crystal; method; remark; band offset VBM(film) − VBM(substrate) [eV]; band offset CBM(film) − CBM(substrate) [eV]
CaMg2As2(10-11) [P-3m1] deposited on InS(010) [Pnnm]; r2SCAN+rVV10 with HSE06 band edges; -; 0.664; 0.619
Cmce P(010) on P42/mnm SnO2(110), fit 2; r2SCAN+rVV10 with HSE06 band edges; -; 3.32; 0.857
BaNiO3(11-20) [P63/mmc] deposited on AlN(10-10) [P63mc], coincidence cell 2; r2SCAN+rVV10 with HSE06 band edges; -; -0.497; -2.94
ZnTe(100) [F-43m] deposited on CaS(100) [Fm-3m]; r2SCAN+rVV10 with HSE06 band edges; -; 1.56; 0.202
BaH2(100) [Pnma] deposited on Ge3N4(10-10) [P31c]; r2SCAN+rVV10 with HSE06 band edges; -; -0.0642; -0.00384
CaO(100) [Fm-3m] deposited on Sr4P2O(001) [I4/mmm]; r2SCAN+rVV10 with HSE06 band edges; -; -2.49; 0.913
CdS(10-10) [P63mc] deposited on LaSb5O12(10-11) [R-3m]; r2SCAN+rVV10 with HSE06 band edges; -; 1.29; -1.22
PbClF(001) [P4/nmm] deposited on CdSnP2(100) [I-42d]; r2SCAN+rVV10 with HSE06 band edges; -; -2.48; 0.605
PtS(110) [P42/mmc] deposited on NiFe2O4(011) [Imma] [spinel (111)]; r2SCAN+rVV10 with HSE06 band edges; -; 1.25; 0.299
CaPtO3(010) [Cmcm] deposited on LaScO3(111) [Pnma]; r2SCAN+rVV10 with HSE06 band edges; -; 1.16; -1.57
Fm-3m MnS(100) on I-42d CaGeN2(100); r2SCAN+rVV10 with HSE06 band edges; -; 0.637; -0.552
Ca2Ge(100) [Pnma] deposited on Ca4Bi2O(001) [I4/mmm]; r2SCAN+rVV10 with HSE06 band edges; -; -0.524; -0.753
Sb2S3(100) [Pnma] deposited on CuInS2(110) [I-42d]; r2SCAN+rVV10 with HSE06 band edges; -; -0.611; -0.0147
MoTe2(0001) [P63/mmc] deposited on Ba2TiO4(010) [P21/c]; r2SCAN+rVV10 with HSE06 band edges; -; 0.829; -3.73
TmNiSb(100) [F-43m] deposited on FeSi(100) [P213], coincidence cell 2; r2SCAN+rVV10 with HSE06 band edges; 4f levels left out; 0.637; -0.436
SrZrO3(010) [Pnma] deposited on LiH(100) [Fm-3m]; r2SCAN+rVV10 with HSE06 band edges; -; -1.74; -0.402